{"formula": "ferroelectric Pca2_1 ZrO₂(001) film sandwiched between W(110) electrodes under short-circuit conditions", "case": "8 cation planes thick, bcc W strained to fit the film, abrupt single-domain model, polarization counted from cubic fluorite, with 1 O added for each outermost cation at its top interface, polarized away from the top interface", "xc": "r2SCAN+rVV10", "remark": "not checked against measurements", "out-of-plane polarization in the film's middle as a share of the bulk's [%]": 99}